Calculated properties

BaGa₂Sn₃ [No. 191]
functional: PBEsol
ab-plane unscreened plasma frequency: 4.863 eV
bare c-axis plasma frequency ωp,c: 8.333 eV
direction-averaged ρλ: 12.82 10⁻¹⁶ Ω m²
basal-plane ρλ: 17.93 10⁻¹⁶ Ω m²
ρλ along the c-axis: 8.168 10⁻¹⁶ Ω m²

BeCd₂Zn₂Se₅ [No. 44]
functional: PBEsol
volume: 23.3 Å³ per atom

Cu₃RhAl₄ [No. 65]
functional: r2SCAN
electron-phonon coupling parameter: 0.273
electronic mean free path ℓ at 300 K: 17.89 nm

Cu₂In₄SbAsTe₄ [No. 21]
functional: r2SCAN
formation energy from the elements: -0.34 eV per atom